MeOH adsorbed on fluorinated α-Al2O3(1-102), with 8.2 terminal F and 8.2 bridging F per nm², undissociated, 0.82 molecules/nm² / r2SCAN+rVV10 (remark: the surface is metastable, as it has a lower form; a bond of the surface opens) / d_min(O_ads-Al_surf): 1.83 angstrom / closest H···F hydrogen-bonding contact, adsorbate O-H as donor: 1.56 angstrom / largest change in carbon-oxygen bond length on adsorption: 0.042 angstrom / largest change in oxygen-hydrogen bond length on adsorption: 0.034 angstrom / largest change in carbon-hydrogen bond length on adsorption: -0.009 angstrom
EtOH adsorbed on AlN(0001), with three F for every four top Al atoms, undissociated, 1.00 molecules/nm² / r2SCAN+rVV10 (remark: the slab has an unscreened polarization field; a bond of the surface opens) / d_min(O_ads-Al_surf): 1.84 angstrom / closest H···F hydrogen-bonding contact, adsorbate O-H as donor: 1.66 angstrom / largest change in carbon-oxygen bond length on adsorption: 0.053 angstrom / largest change in oxygen-hydrogen bond length on adsorption: 0.030 angstrom / largest change in carbon-hydrogen bond length on adsorption: -0.014 angstrom